Simulation summary

| Crystal | Space group | Case | Functional | Remark | Result |
|---|---|---|---|---|---|
| SnS | Amm2 | substitutional aluminum on the tin site (4-fold site), 16.7% Al doping | r2SCAN | doubtful: the cells may differ in a second way, such as a distortion that only some of them made, so their differences needn't come from the stated change | electronic DOS in a window of about ±0.4 eV centered on the Fermi energy 0.198 states/eV per atom |
| hexagonal GaTe | - | substitutional silver on the gallium site, 1/16 substitution | r²SCAN+D3(BJ) | - | lattice constant a 4.108 Å; cell parameter along the c axis 16.63 Å; mean dopant–neighbour distance over the 4 closest atoms 2.635 Å; ΔV/V (per-atom volumes) -0.301 % |
| VTaO4 | I-4m2 | substitutional nickel on the vanadium site, 1/5 substitution | r²SCAN+rVV10 | - | electronic DOS in a window of about ±0.4 eV centered on the Fermi energy 0.158 states/eV per atom; electron spin polarization in an energy window around EF 92.24 %; total spin magnetic moment of the cell 8.998 μB; largest on-site spin moment 1.661 μB |
| La6GeSe5 | C2/m | (010) surface, 19.3 Å film | SOGGA | - | work function 2.49 eV |
| BeCdSe2 | P-4m2 | neutral beryllium vacancy, 32-atom supercell, referenced to the pure elements | rev-vdW-DF2 | doubtful: it includes the strain energy of another functional's geometry | ΔEf 3.02 eV |
| WVS4 | Pmma | 2D form, 1L | BEEF-vdW | - | work function 6.15 eV |
| Al8As7Sb | Cm | neutral Al vacancy (site 6 of 8), 32-atom cell | PBEsol | - | mean radial displacement of the defect's first coordination shell (positive outward) -0.260 Å; largest atomic shift in the host crystal 0.395 Å |
| Cd5S2SeTe2(010) surface | Cm | film 4.3 angstroms in thickness | HSE06 | - | calculated Eg 2.87 eV |
| Nb14ZnSn | P4/mmm | substitutional tungsten on the niobium site (site 1 of 5), 1/28 substitution | r2SCAN | - | energy of substitution -0.16 eV |
| Ca5As3 | P6_3/mcm | substitutional sodium on the calcium site (14-fold site), 1/20 substitution | PBEsol | - | energy of substitution 0.78 eV |
| keatite (SiO2) | P43212 | Al substituting for Si (site 1 of 2), 1 in 12 | PBEsol+D3(BJ) | doubtful: it includes the strain energy of another functional's geometry | energy of substitution 2.44 eV |
| VPd5 | Cmmm | - | r2SCAN | - | net spin moment 0.24 μB per atom |
| Hf4SnSe8Te2 | P3m1 | - | HSE06+D3(BJ) | - | electronic DOS in a window of about ±0.4 eV centered on the Fermi energy 0.093 states/eV per atom |
| Sr4CaZn | P4/mmm | (110) surface, 11.1 Å film | r2SCAN | - | surface energy per unit area 0.43 J/m2 |
| Ti4MnSe8 | I-4m2 | neutral manganese antisite on the titanium site, 26-atom supercell, referenced to the pure elements | PBEsol | - | ΔEf 2.02 eV |
| Sr2Mg3GaSn4 | P-4m2 | neutral gallium antisite on the tin site (site 2 of 3), 30-atom supercell, referenced to the pure elements | HSE06 | doubtful: it includes the strain energy of another functional's geometry | ΔEf 0.21 eV |
| CaMg2SbAs | P3m1 | - | evGW0@r²SCAN | - | calculated Eg 1.93 eV |
| Pd5Sn(110) surface | Cmme | film 4.5 angstroms in thickness | BEEF-vdW | doubtful: it includes the strain energy of another functional's geometry | surface energy per unit area 1.16 J/m2 |
| PtSi | - | slab cut parallel to the (101) plane, thickness ~8 Å, Co replacing the outermost Pt atoms | HSE06 | - | electronic DOS in a window of about ±0.2 eV centered on the Fermi energy 0.338 states/eV per atom |
| PoHgSe2 | C2/m | 2D form, number of layers: 2 | revTPSS | - | IP 4.83 eV |
| Ba3Sr3Mg2(010) surface | Immm | film 8.9 angstroms in thickness | r²SCAN+SOC | doubtful: it includes the strain energy of another functional's geometry | surface energy per unit area 0.39 J/m2 |
| Al5AsTeSe3 | Imm2 | - | r2SCAN | - | polycrystalline shear wave velocity 1.865 km s⁻¹; θD from the mean sound velocity 227.4 K |
| Sr4STe2Se | Cmmm | - | rMS-RPBEl | doubtful: it includes the strain energy of another functional's geometry | enthalpy of mixing ΔH_mix from the Cmmm end members Sr4SSe3 and Sr4STe3 36.40 meV per atom |
| Hf6CoPd2 | Amm2 | (010) surface, 13.7 Å film | r2SCAN | - | calculated Eg 0.00 eV |
| Ir7Rh2 | P-31m | (10-10) surface, 8.1 Å film | r²SCAN+SOC | doubtful | electronic DOS in a window of about ±0.2 eV centered on the Fermi energy 1.219 states/eV per atom |
| VMo2TaS8 | P3m1 | - | HSE06+D3(BJ) | - | largest on-site spin moment 1.109 μB |
| Ti2WCo3Al3 | Amm2 | - | PBEsol | - | volume 13.5 Å^3/atom |
| Co8Fe3Ru3Ni2 | Fmm2 | - | PBEsol | - | net spin moment 0.84 μB per atom |
| Ru3IrCo3 | P3m1 | Ni substituting for Co (site 1 of 6), 16.7% Ni | r2SCAN | - | electronic DOS in a window of about ±0.4 eV centered on the Fermi energy 0.929 states/eV per atom; electron spin polarization in an energy window around EF -12.20 %; total spin magnetic moment of the cell 9.257 μB; largest on-site spin moment 2.051 μB |
| Hf5Te4 | I4/m | substitutional rhenium on the hafnium site (12-fold site), 1/15 substitution | PET-OMat-S (machine-learned potential) | - | energy of substitution 0.73 eV |
| Cs4Cl3Br(100) surface | I4/mmm | film 10.5 angstroms in thickness | revTPSS | - | IP 5.66 eV |
| Pd5Au(100) surface | Cmmm | film 7.8 angstroms in thickness | r²SCAN+SOC | - | work function 5.18 eV |